Calculated properties

(1 1 0) Rh₃Pt surface (P4/mmm), d_slab = 3.8 Å; r2SCAN meta-GGA; surface energy 2.5 J/m²
(1 0 1) HfAgGe₂ surface (P4/nmm), d_slab = 10.7 Å; DFT (PBEsol); surface energy 1.6 J/m²
Ta5Pt (Cmmm), (010) surface, 13.5 Å film; r2SCAN+D3(BJ)-ATM; surface energy 3.3 J/m²
(101̄0) In₅Sn surface (R32), d_slab = 8.2 Å; HSEsol (remark: doubtful: it includes the strain energy of another functional's geometry); surface energy 0.5 J/m²
(1 0 0) Ni₃Al₂ surface (Fdd2), d_slab = 4.2 Å; HSE06 hybrid DFT (remark: doubtful: it includes the strain energy of another functional's geometry); surface energy 2.1 J/m²
UMoC2 (Pnma), (001) surface, 11.0 Å film; PET-OMat-S (machine-learned potential); surface energy 2.7 J/m²
(0 0 1) BiF₂Cl surface (Cmcm), d_slab = 7.2 Å; r2SCAN meta-GGA; surface energy 0.3 J/m²
HgZn2S3 (P3m1), (11-20) surface, 9.7 Å film; PET-OMat-S+D3(BJ) (machine-learned potential); surface energy 0.5 J/m²
Tl2HSBr (P21/m), (100) surface, 6.0 Å film; HSE06 hybrid DFT; surface energy 0.0 J/m²
Pd6CuAl2 (Fmmm), (100) surface, 4.0 Å film; r2SCAN meta-GGA; surface energy 1.7 J/m²
(101̄0) BaAu₅ surface (P6/mmm), d_slab = 16.0 Å; rev-vdW-DF2 (remark: doubtful: it includes the strain energy of another functional's geometry); surface energy 1.1 J/m²
(1 0 0) CsRbH₂Cl₄ surface (I422), d_slab = 14.3 Å; HISS+SOC (remark: doubtful: it includes the strain energy of another functional's geometry); surface energy 0.0 J/m²
(0 1 0) YPt₂In surface (P2₁/m), d_slab = 8.7 Å; r2SCAN+SOC (remark: doubtful: it includes the strain energy of another functional's geometry); surface energy 1.4 J/m²
(0 0 1) Mg₅In₆Al surface (Immm), d_slab = 20.4 Å; r2SCAN+rVV10; surface energy 0.8 J/m²
Mg2ZnSSe2 (Cmc21), (100) surface, 6.2 Å film; PET-OMat-S (machine-learned potential); surface energy 0.5 J/m²
MgPbSnS3 (P3m1), (11-20) surface, 7.9 Å film; PET-OMat-S (machine-learned potential); surface energy 0.2 J/m²
(0 1 0) CoAsS surface (Pca2₁), d_slab = 16.5 Å; r2SCAN meta-GGA; surface energy 1.4 J/m²
(0 0 1) TiCoGa₂ surface (Cmcm), d_slab = 6.2 Å; r2SCAN meta-GGA; surface energy 2.0 J/m²
(0 0 1) Ti₄C₂O surface (C2/m), d_slab = 4.6 Å; BEEF-vdW (remark: doubtful: it includes the strain energy of another functional's geometry); surface energy 2.1 J/m²
(101̄0) Fe₆Ge₂P surface (P6̄2m), d_slab = 10.9 Å; HSE06 hybrid DFT (remark: doubtful: it includes the strain energy of another functional's geometry); surface energy 1.2 J/m²
TiMnSb (Pnma), (001) surface, 11.7 Å film; PET-OMat-S (machine-learned potential); surface energy 1.4 J/m²
(101̄1) Co₂Cu₂Al surface (R3̄m), d_slab = 6.6 Å; HSEsol (remark: doubtful: it includes the strain energy of another functional's geometry); surface energy 0.2 J/m²
(112̄0) Pb₂SnSSe₂ surface (P3̄m1), d_slab = 6.3 Å; DFT-LDA (remark: doubtful: it includes the strain energy of another functional's geometry); surface energy 0.7 J/m²
RuPdZnGa (F-43m), (110) surface, 6.4 Å film; DFT (PBEsol); surface energy 1.8 J/m²
(1 0 0) BaTiPt surface (P4/nmm), d_slab = 11.3 Å; MS-PBEl (remark: doubtful: it includes the strain energy of another functional's geometry); surface energy 1.0 J/m²
(1 0 0) SrCaGe surface (P4/nmm), d_slab = 17.1 Å; LAK (remark: doubtful: it includes the strain energy of another functional's geometry); surface energy 0.7 J/m²
(101̄0) layered LiMoO₂ surface (R3̄m), d_slab = 8.0 Å; r2SCAN meta-GGA; surface energy 1.7 J/m²
(0 1 0) TaWMo₃ surface (Cm), d_slab = 6.7 Å; EAM (force field); surface energy 2.3 J/m²
(112̄0) CsIBr₂ surface (R3̄m), d_slab = 12.8 Å; vdW-DF3-opt1; surface energy 0.2 J/m²
PdAuIn (R-3m), (11-20) surface, 4.4 Å film; r2SCAN+SOC (remark: doubtful: it includes the strain energy of another functional's geometry); surface energy 0.8 J/m²
LaVO3 (Pnma), (100) surface, 11.0 Å film; DFT (PBEsol) (remark: not the ground state); surface energy 1.3 J/m²
SrGaN (P4/nmm), (100) surface, 3.8 Å film; mBEEF (remark: doubtful: it includes the strain energy of another functional's geometry); surface energy 0.7 J/m²